DFT results

According to r2SCAN+rVV10, a Ca(111)/orthorhombic perovskite-type LaScO₃(100) stack (remark: this method failed a lab check: a work of adhesion's change between two substrates) has an interfacial work of separation of 1.25 J/m^2, a metal–substrate work of adhesion Wa (not exceeding 2σ_metal) of 1.12 J/m^2 and a contact angle θ of 0 °. At the r2SCAN+rVV10 level, CaH₂(011) [Pnma] deposited on La₂O₃(110) [Ia-3] shows an interfacial work of separation of 1.37 J/m^2, a minimum distance across the interface d_min of 2.27 Å and an interfacial dipole shift of 1.67 eV. At the r2SCAN+rVV10 level, a Cu₃Au(111)/Al-terminated 211 MAX-type Nb₂AlC(0001) stack shows an interfacial work of separation of 3.36 J/m^2, a metal–substrate work of adhesion Wa (not exceeding 2σ_metal) of 3.26 J/m^2, a contact angle θ of 0 ° and an interfacial distance of 2.14 Å. According to r2SCAN+rVV10, MoSi₂(001) [I4/mmm] deposited on NiSi(001) [Pnma] has an interfacial work of separation of 3.08 J/m^2, a minimum distance across the interface d_min of 2.27 Å and a ΔΦ (MoSi₂ relative to NiSi) of 0.02 eV. At the r2SCAN+rVV10 level, NiSi₂(110) [Fm-3m] deposited on YSi₂(10-10) [P6/mmm] shows an interfacial work of separation of 1.51 J/m^2, a minimum distance across the interface d_min of 2.22 Å and a ΔΦ (NiSi₂ relative to YSi₂) of 0.04 eV. According to r2SCAN+rVV10, Ag₂BaSnS₄(010) [I222] deposited on Ag₃PSe₄(010) [Pmn2₁] has an interfacial work of separation of 0.36 J/m^2, a minimum distance across the interface d_min of 2.62 Å and an interfacial dipole shift of 0.07 eV. According to r2SCAN+rVV10, Ba₃SnO(100) [Pm-3m] deposited on K₂Se₃(010) [Cmc2₁] (remark: this method failed a lab check: work of separation) has an interfacial work of separation of 2.10 J/m^2. At the r2SCAN+rVV10 level, YP(100) [Fm-3m] deposited on AgInTe₂(001) [I-42d] (remark: this method failed a lab check: work of separation) shows an interfacial work of separation of 0.62 J/m^2. According to r2SCAN+rVV10, Fm-3m Mg2Si(111) on P63mc CdSe(0001)A has an interfacial work of separation of 1.12 J/m^2, a minimum distance across the interface d_min of 2.61 Å and an interfacial dipole shift of -1.22 eV. According to r2SCAN+rVV10, FeCo(110) [Pm-3m] deposited on Sb₂Se₃(100) [Pnma] (remark: this method failed a lab check: work of separation) has an interfacial work of separation of 1.53 J/m^2. According to r2SCAN+rVV10, P42/nmc HfO2(001) on F-43m GaAs(100) has an interfacial work of separation of 0.51 J/m^2, a minimum distance across the interface d_min of 1.98 Å and an interfacial dipole shift of -0.42 eV. At the r2SCAN+rVV10 level, a Sn(100)/rhombohedral trifluoride-type AlF₃(01−12) stack (remark: this method failed a lab check: a work of adhesion's change between two substrates) shows an interfacial work of separation of 0.22 J/m^2, a metal–substrate work of adhesion Wa (not exceeding 2σ_metal) of 0.22 J/m^2 and a contact angle θ of 129 °. At the r2SCAN+rVV10 level, CdSe(110) [F-43m] deposited on Ba₅Sb₄(201) [Cmce] shows an interfacial work of separation of 1.06 J/m^2, a minimum distance across the interface d_min of 2.75 Å and an interfacial dipole shift of 1.42 eV. According to r2SCAN+rVV10, BaTiO₃(210) [P4mm] deposited on AgAlTe₂(110) [I-42d] has an interfacial work of separation of 1.03 J/m^2 and a minimum distance across the interface d_min of 1.74 Å. According to r2SCAN+rVV10, TaN(10-10) [P-6m2] deposited on InSe(0001) [P-6m2] (remark: this method failed a lab check: work of separation) has an interfacial work of separation of 0.32 J/m^2. According to r2SCAN+rVV10, Y₂BiO₂(001) [I4/mmm] deposited on Cu₂ZnSnSe₄(100) [I-4] (remark: this method failed a lab check: work of separation) has an interfacial work of separation of 2.32 J/m^2. According to r2SCAN+rVV10, Nb(111) [Im-3m] deposited on LaOF(101) [P4/nmm] (remark: this method failed a lab check: work of separation) has an interfacial work of separation of 1.25 J/m^2. At the r2SCAN+rVV10 level, a Pt(001)/ζ-Fe2N-type Mo₂C(110) stack (remark: this method failed its lab check) shows an interfacial work of separation of 4.55 J/m^2, a metal–substrate work of adhesion Wa (not exceeding 2σ_metal) of 4.55 J/m^2 and a contact angle θ of 35 °. According to r2SCAN+rVV10, InGa₃N₄(010) [Cm] [wurtzite (11-20)] deposited on CoAsS(010) [Pca2₁] has an interfacial work of separation of 2.02 J/m^2, a minimum distance across the interface d_min of 2.08 Å and an interfacial dipole shift of -0.33 eV. According to r2SCAN+rVV10, CaSb₂O₆(10-12) [P-31m] deposited on ZnGa₂S₄(100) [I-4] has an interfacial work of separation of 0.66 J/m^2, a minimum distance across the interface d_min of 1.90 Å and an interfacial dipole shift of -1.10 eV. According to r2SCAN+rVV10, SiGe(110) [F-43m] deposited on AgCoO₂(10-10) [P6₃/mmc] has an interfacial work of separation of 1.67 J/m^2, a minimum distance across the interface d_min of 1.70 Å and an interfacial dipole shift of 0.11 eV. At the r2SCAN+rVV10 level, CoSn₂(101) [I4/mcm] deposited on Ta₂Ni(101) [I4/mcm] shows an interfacial work of separation of 3.66 J/m^2, a minimum distance across the interface d_min of 2.42 Å and a ΔΦ (CoSn₂ relative to Ta₂Ni) of -0.10 eV. At the r2SCAN+rVV10 level, ZnSiO₃(110) [C2/c] deposited on AlP(110) [F-43m] shows an interfacial work of separation of 1.01 J/m^2, a minimum distance across the interface d_min of 1.65 Å and an interfacial dipole shift of 0.48 eV. According to r2SCAN+rVV10, Hf₃Si₂(100) [P4/mbm] deposited on WTe₂(001) [Pmn2₁] has an interfacial work of separation of 1.32 J/m^2, a minimum distance across the interface d_min of 2.79 Å and a ΔΦ (Hf₃Si₂ relative to WTe₂) of -1.27 eV. At the r2SCAN+rVV10 level, Nd(0001) [P6₃/mmc] deposited on KErTe₂(10-14) [R-3m] (remark: this method failed a lab check: work of separation) shows an interfacial work of separation of 1.09 J/m^2. At the r2SCAN+rVV10 level, Pt₃Si(110) [C2/m] deposited on BaO(100) [Fm-3m] (remark: this method failed a lab check: work of separation) shows an interfacial work of separation of 1.34 J/m^2. According to r2SCAN+rVV10, FePt(100) [P4/mmm] deposited on LaTaO₄(001) [P2₁/c] (remark: this method failed a lab check: work of separation) has an interfacial work of separation of 1.22 J/m^2. At the r2SCAN+rVV10 level, TaB₂(10-11) [P6/mmm] deposited on SrAg₅(10-10) [P6/mmm] shows an interfacial work of separation of 1.84 J/m^2, a minimum distance across the interface d_min of 2.47 Å and a ΔΦ (TaB₂ relative to SrAg₅) of 1.38 eV. According to r2SCAN+rVV10, SiC₂N₄(110) [Pn-3m] deposited on Ge(110) [Fd-3m] has an interfacial work of separation of 1.23 J/m^2, a minimum distance across the interface d_min of 1.93 Å and an interfacial dipole shift of 0.98 eV. At the r2SCAN+rVV10 level, LaB₆(111) [Pm-3m] deposited on YGe₃(001) [Cmcm] shows an interfacial work of separation of 1.39 J/m^2, a minimum distance across the interface d_min of 2.11 Å and a ΔΦ (LaB₆ relative to YGe₃) of -0.37 eV. According to r2SCAN+rVV10, CaF₂(110) [Fm-3m] deposited on Sn₂S₃(101) [Pnma] has an interfacial work of separation of 0.18 J/m^2, a minimum distance across the interface d_min of 2.88 Å and an interfacial dipole shift of -0.48 eV. According to r2SCAN+rVV10, Nb₅N₆(10-10) [P6₃/mcm] deposited on ZnS(100) [F-43m] (remark: this method failed a lab check: work of separation) has an interfacial work of separation of 1.85 J/m^2.